| crystal | space group | case | theory | remark | result |
|---|---|---|---|---|---|
| elementary step CH2CCCHCHC* + * → CHCCCHCHC* + H* on Ir(211) | - | - | r²SCAN+rVV10//rev-vdW-DF2 | not checked against measurements | reaction energy with each species adsorbed separately -0.42 eV |
| 2H-MoSe2 | P63/mmc | Br on Se's site, with the pure elements as reservoirs | r²SCAN+rVV10 with HSE06 band edges | not checked against measurements | formation energy for E_F in the middle of the band gap 1.03 eV; equilibrium charge state for a mid-gap Fermi level 1 e |
| amorphous 2:1:1 indium-gallium-zinc oxide | - | O atom (bonded to 2 In, 1 Ga and 1 Zn; 2.81 Å from the defect) at interstitial H (charge +1; as a hydroxyl; nearest metals In at 2.6 Å, Ga at 2.6 Å, In at 2.6 Å, Ga at 2.6 Å and In at 2.9 Å) | HSE06 on r²SCAN geometries | such values missed their lab check; a learned potential made the glass; includes a lasting rearrangement of the glass | nuclear quadrupole coupling constant C_Q of ¹⁷O -1.79 MHz |
| BPSG with an atomic ratio B:P:Si = 3:2:14 (modeled as Si28B6P4O75) | - | one Ne atom, at one cell's bottleneck, in a ring of 5 Si, 3 B, 1 P and 9 O atoms, centred 1.92 Å from the nearest atom of the undisturbed glass, closest contact Ne to B 2.30 Å, at the transition state | r²SCAN+rVV10 | the glass is a bond-switching model; the top is approximate, as no saddle converged | QTAIM charge of Ne -0.03 e; max. atomic displ. (host atoms) 0.53 angstrom; glass-network distortion energy ΔE_dist 0.23 eV |
| H/Ge(110) | - | reaction SiHCl3(g) + H* → SiHCl2* + HCl(g) (exchange with a surface group; the two bonds swap partners) at a surface Ge atom, lateral cell area of 1.36 nm² | transition-state theory on rev-vdW-DF2//r²SCAN+rVV10 | not checked against measurements | log10(rate/s⁻¹) per free site from the gas at 1 Torr, 300 °C -13.9; log10(rate/s⁻¹) per free site from the gas at 1 Torr, 400 °C -11.5; log10(rate/s⁻¹) per free site from the gas at 1 Torr, 500 °C -9.7; log10(k/s⁻¹) from the adsorbed state at 300 °C -4.7; log10(k/s⁻¹) from the adsorbed state at 400 °C -2.1; log10(k/s⁻¹) from the adsorbed state at 500 °C -0.2 |
| otherwise H-covered Si(001) with a (2×1) reconstruction | - | reaction SiH2Cl2(g) → SiH2Cl* + Cl* (dissociative adsorption) at the two atoms of one dimer (bare Ge and bare Ge), lateral cell area of 2.36 nm² | HSE06-D3(BJ)//r²SCAN+rVV10 | not checked against measurements | ΔE_ads before reaction (negative if bound) -0.53 eV; reaction energy relative to the separated reactants -1.87 eV |
| gas-phase dissociation GeH2(vinyl) → GeH(vinyl) + H | - | - | B2GP-PLYP-D3(BJ)//ωB97X-D3(BJ) | not checked against measurements | bond cleavage energy at 0 K 2.25 eV |
| reaction Ru(C6H6)(tmm)* → Ru(CH2C(CH)CH2)(C6H6)* + H* on Ru(0001) precovered with 12.6 O per nm² | - | 1.59 nm² cell, tmm: trimethylenemethane | rev-vdW-DF2 | the barrier may be too low, as DFT didn't follow the whole path | C-H separation at the saddle point for the dissociating bond 1.51 angstrom; imaginary frequency of the transition state (magnitude, rigid slab) 574 cm^-1; net atomic Bader charges summed over the adsorbate in the transition state 0.39 e; ΔE_ZPE‡ for the forward reaction -0.20 eV |
| gas-phase reaction Cu(hfac)2(SMe2) → Cu(hfac)2 + Me2S | - | hfac: hexafluoroacetylacetonato | PBE0-D3(BJ) | this method missed its lab check | BDE at 298 K 54.3 kJ mol⁻¹; reaction entropy change at 298 K, 1 bar 149 J/(mol K) |
| platinum | - | Mg_Pt | DFT-PBEsol | this method missed its lab check | one third of the trace of the isotropic elastic dipole tensor, Tr(P)/3 (positive if the defect expands the lattice) -0.6 eV |
| non-crystalline Si3N4 with 4.3 surface NH2 and 4.3 surface NH per square nanometer | - | reaction [C2H3O2]* + HfCp2Me2 → Me* + [C2H3O2]Hf(C5H5)2Me (HfCp2Me2 = bis(cyclopentadienyl)dimethylhafnium) at a full inhibitor layer of acetic acid (bound by AcOH + NH2* → C2H3O2* + NH3; 4.3 per nm²), less one molecule per cell,, slab cell with a surface area of 1.16 nm² | r²SCAN+rVV10 | one patch of a glass that a learned potential made; the slab has a lower form | Bader partial charge on the reacting Si atom in the transition-state structure 3.07 e; Bader partial charge on the reacting O atom in the transition-state structure -1.40 e; Bader partial charge on the reacting Hf atom in the transition-state structure 2.17 e; Bader partial charge on the reacting C atom in the transition-state structure -0.75 e |
| Ru_Al at the Σ3 (112)[1-10] STGB in CsCl-type RuAl | - | boundary-plane supercell of 0.87 nm² containing one antisite atom | RPBE | not checked against measurements | minimum segregation energy over all sites, relative to a substitutional site in bulk RuAl (negative if bound) -1.08 eV |
| elemental silicon | - | Co_i, charge +1, spin 1, about Td symmetry, nucleus: Co with 10 Si at 2.42 to 2.74 Å, part of the defect and with the most spin | hybrid DFT (HSE06) | transition-metal guests' couplings missed their lab check; the orbital term is left out, and may be large | smallest-magnitude principal value of the ⁵⁹Co hyperfine tensor -123 MHz; ⁵⁹Co principal hyperfine coupling constant (second largest in magnitude) -123 MHz; largest-magnitude principal value of the ⁵⁹Co hyperfine tensor -123 MHz; ⁵⁹Co isotropic HFC constant (core-electron contribution) -229 MHz |
| N adlayer on the Al-terminated θ-CuAl2(001) surface | - | lateral cell area: 1.46 nm² | rev-vdW-DF2 | not checked against measurements | E_f per adsorbate at 0.7 nm⁻² (average, referenced to N2(g)) -1.50 eV |
| the aqueous equilibrium [Si(C6H4O2)2(OH)2]²⁻ + C6H6O2 ⇌ [Si(C6H4O2)3]²⁻ + 2 H2O | - | ligand, in any protonation state: catecholate | PBE0-D3(BJ)/SMD//B3LYP-D4 with 12 explicit outer waters | not checked against measurements, and ωB97M-V/SMD's mean absolute error on binding constants is 1.8 log units | log K_eq at 25 °C 9.9 |
| bare Mo(110) surface | - | MoOCl4 adsorbed on a full inhibitor layer of (dimethylamino)trimethylsilane (bound by SiMe3(NMe2) → SiC5H14N* + ½ H2; 2.0 per nm²), less one molecule per cell,, slab cell with a surface area of 1.54 nm² | rev-vdW-DF2//r²SCAN+rVV10 | not checked against measurements | E_ads of the molecule (negative = bound) -6.56 eV |
| O at an interstitial site in amorphous In-Ga oxide (In:Ga = 2:1 at. ratio) | - | peroxide when q = 0, with d(O–In) = 2.15, 2.15 Å for one O, d(O–Ga) = 1.93 Å and d(O–In) = 2.30 Å for the other | DFT (r2SCAN) | a learned potential made the glass; not checked against measurements, and a related check on crystals missed; one site in one model | (-2/0) CTL above the VBM 1.16 eV |
| isolated neutral Sc–Hg atom pair | - | lowest-lying state found, unrestricted orbitals | scalar-relativistic r²SCAN | - | spin-squared expectation value ⟨S²⟩ at 0.3 Å 3.76; spin-squared expectation value ⟨S²⟩ at 0.35 Å 0.75; spin-squared expectation value ⟨S²⟩ at 0.4 Å 0.76; spin-squared expectation value ⟨S²⟩ at 0.45 Å 0.77; spin-squared expectation value ⟨S²⟩ at 0.5 Å 3.76; spin-squared expectation value ⟨S²⟩ at 0.6 Å 8.75 |
| initially bare monoclinic HfO2(-111), then modified (O replaced by 2 Br: 3.1 per nm²) | - | recoil ejection of Br from the surface, kick along the outward normal to the Br atom, which has 1 Br-Hf bond to the surface and is outermost, 1.31 nm² cell at 0 K, one trajectory after a recoil of 4.961 eV | r²SCAN molecular dynamics | the fragment may still share charge with the slab where its flight was stopped | maximum restoring force F_max on Br 1.81 eV/Å; vertical distance risen by Br at the point of strongest force 0.54 angstrom; ejection angle from the surface normal as the Br clears the surface 3 °; kinetic energy of the outgoing bromine atom transverse to the surface normal as it comes free 0.00 eV; slab kinetic energy as the Br atom clears the surface 0.19 eV; largest slab-atom displacement at the moment the ejected Br comes clear 0.16 angstrom |
| an O vacancy with added F near the interface of amorphous SiO2 on amorphous InGaZnO4 (model 2) | - | 2.1 Å into the amorphous InGaZnO4 from interface 2 | HISS | one site in one model; not checked against measurements | energy released on binding a free F atom, with the defect in charge state +1 both before and after 6.63 eV |
| gas-phase reaction TiCl3(StBu) → TiCl3(SH) + Me2C=CH2 | - | - | r²SCAN-D4//ωB97M-V | not checked against measurements; a lower saddle may have been missed | enthalpy of activation, ΔH‡, at T = 298 K for one step 132.8 kJ mol⁻¹ |
| non-crystalline InGaZnO4 formed by cooling at 270 kelvin per picosecond | - | In atom (bonded to 5 O; 2.75 Å from the defect) at an O vacancy holding one H (charge +1; as H on metal; the missing O was bonded to 2 In and 2 Ga; nearest metals Ga at 1.9 Å, In at 2.2 Å, Ga at 2.6 Å, In at 2.8 Å and In at 3.5 Å) | HSE06 on r²SCAN geometries | such values missed their lab check, which had only other elements; a learned potential made the glass | C_Q(¹¹⁵In) 256 MHz |
| HfO2 (monoclinic, (001) orientation) on SiO2 (amorphous) | - | Si atom (bonded to 4 O at 1.60 to 1.65 Å; 3.5 Å from the defect's centre; 4.3 Å into the amorphous SiO2 from the interface) at interstitial H (charge +1; 6.7 Å into the amorphous SiO2 from the interface) in a stack | PBEsol ΔSCF on HSE06 geometries | atoms' shifts narrowly missed their lab check; one small model of the interface; the frozen core made Si's shifts 12% too large in test molecules | Si 2p BE shift (reference: mean peak position inside the amorphous SiO2, defect absent) 0.76 eV; initial-state (IS) core-level shift ΔE_IS of Si 2p, with the mean binding energy inside the defect-free amorphous SiO2 taken as zero 0.87 eV; core-hole relaxation contribution to the Si 2p chemical shift vs. the defect-free a-SiO2 interior average -0.11 eV |
| amorphous 1:4:1 indium-gallium-zinc oxide | - | Ga atom (neighbours O at 1.82, 1.84 and 1.85 Å; nearest metal Zn at 3.04 Å; 1.84 Å from the defect) with the most spin in its sphere at an O vacancy (charge +1; the missing O was bonded to 3 Ga; nearest metals Ga at 1.8 Å, Ga at 2.0 Å, Ga at 2.2 Å, Zn at 2.9 Å and Ga at 2.9 Å) | LAK on r²SCAN geometries | not checked against measurements; a learned potential made the glass; it may ionize in a larger cell; the isotropic part lacks core polarization; this form is never the stable one in HSE06 | a_iso for ⁶⁹Ga 2108 MHz; smallest-magnitude principal component of the ⁶⁹Ga HFC tensor 2042 MHz; gallium-69 principal hyperfine parameter A of intermediate magnitude 2043 MHz; principal ⁶⁹Ga HFCC (largest in magnitude) 2240 MHz |
| Nb2AlC MAX phase | P63/mmc | relaxed using the r2SCAN functional | r²SCAN + spin-orbit coupling + Boltzmann transport with a constant mean free path | the same calculation in r2SCAN missed its lab check; so anisotropic that a polycrystal's value can lie far from the mean | effective carrier density derived from the magnitude of the averaged Hall coefficient at 295 K 2.45 ×10²² cm⁻³; carrier Hall mobility normalised to a mean free path of 1 nm at 295 K 1.91 cm²/(V s) |
| gas-phase dissociative ionization e⁻ + Ni(CO)3(NCMe) → Ni(CO)2(NCMe)⁺ + CO + 2 e⁻ | - | NCMe: acetonitrile | PBE0-D3(BJ)//ωB97X-D3(BJ) | not checked against measurements; the double hybrid and the other functionals disagree | thermodynamic threshold (T = 0 K) 7.47 eV |
| amorphous In-Ga-Zn oxide (In:Ga:Zn = 2:2:1) | - | Ga atom (neighbours O at 1.85, 1.87, 1.87 and 1.88 Å; nearest metal In at 3.17 Å; 3.57 Å from the defect) at interstitial H (charge +1; as a hydroxyl; nearest metals Ga at 2.3 Å, Ga at 2.3 Å, Zn at 2.4 Å, Zn at 2.5 Å and In at 2.6 Å) | DFT (r2SCAN) | not checked against measurements; a learned potential made the glass; includes a lasting rearrangement of the glass; without the cell's charged background, about 0.2 eV higher per unit of positive charge; with the core hole its sign may differ | ΔE_B(Ga 1s, initial state) with respect to the pristine-film Ga average 0.46 eV; initial-state chemical shift of the Ga 1s XPS binding energy from the same atom's defect-free value 0.12 eV |
| gallium mononitride | - | H_i–Ge_Ga complex, total spin moment of 1 μB in the +1 charge state and 0 μB in the 0 charge state, with a metastable structure in the 0 charge state | DD-r²SCAN | one charge is never the lowest (negative U); the pair isn't bound at some charges; such values missed their lab check | lattice relaxation energy in charge state +1, starting from the relaxed structure of charge state 0 0.86 eV; mean number of phonons emitted (Huang–Rhys factor) on relaxing in charge state +1 from the charge 0 geometry 22; effective vibrational quantum ħΩ at charge +1 along the generalized coordinate Q between charge states +1 and 0 35 meV; lattice relaxation energy in charge state 0, starting from the relaxed structure of charge state +1 0.85 eV; mean number of phonons emitted (Huang–Rhys factor) on relaxing in charge state 0 from the charge +1 geometry 21; effective vibrational quantum ħΩ at charge 0 along the generalized coordinate Q between charge states +1 and 0 36 meV |
| H2O2-induced Ge–Ge bond oxidation in a GeH(OH)2-GeH3 cluster modeling elemental Ge under aqueous conditions | - | 3 additional explicit water molecules, 1 M etchant, stepwise oxidation | PBE0-D3(BJ)/SMD//B3LYP-D4 | this method missed its lab check; in ωB97M-V/SMD it lies below a neighboring minimum, so is no barrier from that side | Gibbs activation energy ΔG‡ of TS1 measured from the separate reactants (2 H transfers with formation of the Ge-O bond, 25 °C) 77.7 kJ mol⁻¹ |
| Cu2O(100) with 5.6 bridging OH per nm² (a model of copper's native oxide) | - | reaction Hf(NMe2)4 → Hf(NMe2)3* + NMe2* (Hf(NMe2)4 = tetrakis(dimethylamido)hafnium) at a full inhibitor layer of 3-hexyne (bound by hexyne + H* → C6H11*; 2.8 per nm²), less one molecule per cell,, 1.43 nm² cell | optB88-vdW//r²SCAN+rVV10 | not checked against measurements; a product has no bond to the surface, and might desorb | reaction energy with the products still adsorbed, referenced to the separated reactants -1.02 eV |
| alpha-quartz silicon(IV) oxide | P3221 | F_i–Sn_Si complex, charge 0, spin 1/2, about C1 symmetry, nucleus: Si with 4 O at 1.60 to 1.62 Å, 3.81 Å from the atom with the most spin | hybrid DFT (HSE06) | HSE06, which gave the structure, may spread the hole too far; the isotropic part lacks core polarization | smallest-magnitude principal value of the ²⁹Si hyperfine tensor -0.41 MHz; intermediate-magnitude principal value of the ²⁹Si hyperfine tensor 0.63 MHz; ²⁹Si principal hyperfine coupling constant of largest magnitude 0.79 MHz |
| MoCl5 adsorbed on bare Co(0001) | - | coverage 1.19 per nm², intact | rev-vdW-DF2 | at best metastable, as a reacted form is lower in r2SCAN+rVV10 | shortest Mo-Co bond length between adsorbate and surface 2.43 angstrom |